First-principles data

[r²SCAN] Ag2ScYGe2 in P3m1, #156: electrons per atom (filled shells, Y 4d) = 2.1, band centre from the Fermi level (filled shells, Y 4d) = -2.95 eV, electrons per atom (filled shells, Sc 3d) = 1.8, band centre from the Fermi level (filled shells, Sc 3d) = -2.49 eV, electrons per atom (filled shells, Ag 4d) = 9.7, band centre from the Fermi level (filled shells, Ag 4d) = -5.91 eV
[r²SCAN] Ca7GeN6 in Pbcn, #60: energy above hull = 0.0 meV/atom, cohesive energy = 4.35 eV/atom, density = 3.33 g/cm³
[r2SCAN+rVV10] cubic caesium tin bromide: elastic constant (C11) = 55.8 GPa, elastic constant (C12) = 7.6 GPa, elastic constant (C44) = 5.8 GPa
[r2SCAN+rVV10] Bi3Sr2BaNa3 in Amm2, #38: electron mass (along a) = 0.10 m_e, electron mass (along b) = 0.11 m_e, electron mass (along c) = 0.11 m_e
[r²SCAN] Ir2NpSi2 in P4/nmm, #129: states at Fermi level with spin-orbit coupling = 0.50 per eV per atom
[r2SCAN+U] SrFe3Cr9O19 in P63/mmc: effective density of valence states at 300 K = 2.9e+20 per cm³, distance to the next valence band of its spin = 0.00 eV, distance to the valence top of the other spin = 1.36 eV
[r²SCAN] CuPd6Zr in P4/mmm, #123: bulk modulus = 179 GPa
[r²SCAN] Ba6Ag2Au in P21/c: formation energy = -0.29 eV/atom
[r2SCAN+rVV10] Au2Bi2Sb in R-3m: unscreened plasma energy of free electrons = 8.37 eV, least unscreened plasma energy over polarisations = 7.98 eV, lowest plasmon = 10.35 eV, plasmonic quality −ε1/ε2 at 633 nm = 1.9, sunlight absorbed by an opaque piece = 13 %, daylight through a 10 nm film = 16 %
[r²SCAN] SnPt6Ba2B in R-3m, #166: states at the Fermi level per eV per atom of its element (Ba 5d) = 0.19, states at the Fermi level per eV per atom of its element (Pt 5d) = 0.17, states at the Fermi level per eV per atom of its element (Sn 5s) = 0.016, states at the Fermi level per eV per atom of its element (Sn 5p) = 0.25, states at the Fermi level per eV per atom of its element (B 2p) = 0.17
[r2SCAN + spin-orbit coupling] LiHfON in P4/mmm: valence spin splitting = 0.00 meV, valence spin splitting coefficient α = 0.00 eV Å, conduction spin splitting = 0.00 meV, conduction spin splitting coefficient α = 0.00 eV Å
[r2SCAN+rVV10] C14H8AuFeN7 in C2/m: nearest neighbours (C–H) = 1.08 Å, nearest neighbours (C–N) = 1.16 Å, nearest neighbours (N–N) = 1.32 Å, nearest neighbours (Fe–N) = 1.87 Å, nearest neighbours (Au–C) = 1.96 Å
[HSE] PdRb2Sb2 in Cmcm, #63: computed least direct gap = 1.56 eV, computed band gap with spin-orbit coupling = 1.26 eV, computed least direct gap with spin-orbit coupling = 1.52 eV
[r²SCAN] PdRh2Fe3 in P4/mmm, #123: colour CIELAB (L*) = 79, colour CIELAB (a*) = 1, colour CIELAB (b*) = -2, colour CIELAB (C*) = 2
[HSE] N3SO2F (sulfuryl azide fluoride) in Cc, #9: computed band gap = 6.07 eV
[HSE] Pb2Mg6Ge in Immm, #71: computed least direct gap = 0.39 eV, computed band gap with spin-orbit coupling = 0.00 eV
[r²SCAN] Pd7Ni2Ca3 in R-3m, #166: states at the Fermi level per eV per atom of its element (Ca 3d) = 0.14, states at the Fermi level per eV per atom of its element (Ni 3d) = 0.98, states at the Fermi level per eV per atom of its element (Pd 4d) = 0.38
[r²SCAN] Ga2Zr8C3N3 in P-3m1, #164: states at the Fermi level = 0.20 per eV per atom
[r²SCAN] TcSrF6 in R-3m, #166: volume = 13.4 Å³/atom
[r²SCAN] IrSr2Rb2O6 in C2/m, #12: field gradient Vzz (Rb) = -10.2 ×10²¹ V/m², field gradient's asymmetry (Rb) = 0.12, quadrupole coupling size (Rb) = 32.9 MHz, highest NQR line (Rb) = 16.5 MHz, field gradient Vzz (Sr) = 8.82 ×10²¹ V/m², field gradient's asymmetry (Sr) = 0.38
[r²SCAN] KBiGeS4 in P21/c: r2SCAN gap without the coupling = 2.13 eV
[r2SCAN+rVV10] UMgTl2Se4 in P2/m, #10: volume = 27.6 Å³/atom
[r2SCAN+U] PbV2O10P2 in P21/c, #14: nearest neighbours (P–O) = 1.51 Å, nearest neighbours (V–O) = 1.60 Å, nearest neighbours (Pb–O) = 2.52 Å
[r²SCAN] V2CuBaO7 in Pnma, #62: hole mass (along b) = 13 m_e, hole mass (along c) = 36 m_e